We ran PET-OMat-S (machine-learned potential) on CrFeLaO4 (R3m) (remark: without LO-TO splitting) and found that its top optical phonon is 612 cm-1.
We ran LDA on CuAgCl2 (P3m1) (+3.6% biaxial strain in the (0001) plane) and found that its mean electron mass is 0.18 m_e.